TaPd in P4/mmm was studied in PET-OMAD-S (machine-learned potential) (remark: without LO-TO splitting), where its top zone-centre optical mode equals 174 cm^-1.
Within PET-OMat-S (machine-learned potential), LuCuSi in P6_3mc (+1% biaxial strain in the (0001) plane) (remark: without LO-TO splitting) is found to have a top zone-centre optical mode of 313 cm^-1.
BaPdBiO6 in P312 was studied in SevenNet-0 (machine-learned potential) (remark: without LO-TO splitting), where its top zone-centre optical mode equals 568 cm^-1.
ordered SnSe0.75Te0.25 in R-3m was studied in DFT-PBEsol (remark: without LO-TO splitting), where its top zone-centre optical mode equals 152 cm^-1.
Within DFT-PBEsol, LiSn2Br5 in P-1 (on the lattice of LiSn2Cl5) (remark: without LO-TO splitting) is found to have a top zone-centre optical mode of 355 cm^-1.
ordered Mg0.25Zn0.25Hg0.5S in I-42m (on the lattice of MgCdHg2S4) was studied in DFT (r2SCAN) (remark: without LO-TO splitting), where its top zone-centre optical mode equals 293 cm^-1.
Ti2NbSn in Cmcm was studied in PET-OMat-S (machine-learned potential) (remark: without LO-TO splitting), where its top zone-centre optical mode equals 276 cm^-1.
ordered Mg0.5Hg0.25Zn0.25Se in I-42m was studied in hybrid DFT (HSE06) (remark: without LO-TO splitting), where its top zone-centre optical mode equals 287 cm^-1.
ordered Sn0.5Ge0.5S2 in I-4 (+4.5% biaxial strain in the (100) plane) was studied in DFT-PBEsol (remark: without LO-TO splitting), where its top zone-centre optical mode equals 377 cm^-1.
Within SevenNet-0 (machine-learned potential), Ag5Pt in Cmmm (on the lattice of Rh5Pt) (remark: without LO-TO splitting) is found to have a top zone-centre optical mode of 260 cm^-1.
Mo2TiSe6 in C2/m (on the lattice of Zr2TiSe6) was studied in rVV10 (remark: without LO-TO splitting), where its top zone-centre optical mode equals 287 cm^-1.
Within DFT-PBEsol, Cd7ZnSe8 in P3m1 (remark: without LO-TO splitting) is found to have a top zone-centre optical mode of 220 cm^-1.
ZrSn2C3 in Imm2 was studied in PET-OMat-S (machine-learned potential) (remark: without LO-TO splitting), where its top zone-centre optical mode equals 617 cm^-1.
Within SevenNet-0 (machine-learned potential), In4BSb5 in R3m (remark: without LO-TO splitting) is found to have a top zone-centre optical mode of 438 cm^-1.
CuSn3O4 in Amm2 was studied in rVV10 (remark: without LO-TO splitting), where its top zone-centre optical mode equals 509 cm^-1.
Within DFT-PBEsol, MgMoRuIr in F-43m (remark: without LO-TO splitting) is found to have a top zone-centre optical mode of 344 cm^-1.
Within DFT (r2SCAN), NiCo2GeSi2 in P4mm (on the lattice of RuCo2GeSi2) (remark: without LO-TO splitting) is found to have a top zone-centre optical mode of 399 cm^-1.
Within rVV10, NaSnBr3 in Cmc2_1 (remark: without LO-TO splitting) is found to have a top zone-centre optical mode of 181 cm^-1.
Within DFT-PBEsol, Mg3Y2Hf in P4/mmm (remark: without LO-TO splitting) is found to have a top zone-centre optical mode of 245 cm^-1.
Within DFT-PBEsol, SrIrRhO6 in P312 (remark: without LO-TO splitting) is found to have a top zone-centre optical mode of 662 cm^-1.
Within PET-MAD-S 1.6 (machine-learned potential), ScNbO4 in Cmc2_1 (+2.4% biaxial strain in the (001) plane) (remark: without LO-TO splitting) is found to have a top zone-centre optical mode of 914 cm^-1.
Within HSE03, V3Mn in Cmmm (remark: without LO-TO splitting) is found to have a top zone-centre optical mode of 294 cm^-1.
Within DFT-PBEsol, Y2CuNi in P4/mmm (remark: without LO-TO splitting) is found to have a top zone-centre optical mode of 183 cm^-1.
AlB4N4P in R3m (+3.6% shear strain between [11-20] and [1-100]) was studied in DFT-PBEsol (remark: without LO-TO splitting), where its top zone-centre optical mode equals 1110 cm^-1.
TaZrMo2P4 in Pmm2 was studied in hybrid DFT (HSE06) (remark: without LO-TO splitting), where its top zone-centre optical mode equals 438 cm^-1.
Within hybrid DFT (HSE06), LaIrGa3 in I4mm (on the lattice of LaNiGa3) (remark: without LO-TO splitting) is found to have a top zone-centre optical mode of 255 cm^-1.
Cd4Zn2SeS3Te2 in C2 was studied in Stillinger-Weber (force field) (remark: without LO-TO splitting), where its top zone-centre optical mode equals 411 cm^-1.
Within DFT-PBEsol, Sr2MgPbS4 in P2/m (remark: without LO-TO splitting) is found to have a top zone-centre optical mode of 273 cm^-1.
CaInN in P4/nmm (on the lattice of SrInN) was studied in hybrid DFT (HSE06) (remark: without LO-TO splitting), where its top zone-centre optical mode equals 633 cm^-1.
HfSn2O6 in P-31m was studied in DFT (r2SCAN) (remark: without LO-TO splitting), where its top zone-centre optical mode equals 725 cm^-1.
Pt3Se4Te2 in P3m1 was studied in r2SCAN+D3(BJ) (remark: without LO-TO splitting), where its top zone-centre optical mode equals 218 cm^-1.
BeCd2ZnS4 in R3m was studied in DFT-PBEsol (remark: without LO-TO splitting), where its top zone-centre optical mode equals 602 cm^-1.